Simulation summary

Calculations on Y2Ge2O7 (P21/m) with DFT (r2SCAN) yield a static relative permittivity of 10.

With DFT (r2SCAN), we obtain for Li3NbS3Te (R3m) (+2% (0001) biaxial strain) a static relative permittivity of 4.

With DFT-PBEsol, we obtain for ordered CsAcSe0.5S1.5 (Pm) (+0.8% [100] uniaxial strain) a static relative permittivity of 12.

Calculations on rock-salt SrO (Fm-3m) (+1.6% (001) biaxial strain) with r2SCAN+D3(BJ)-ATM yield a static relative permittivity of 19. Measurements on unstrained SrO (Fm-3m) find a static permittivity of 13.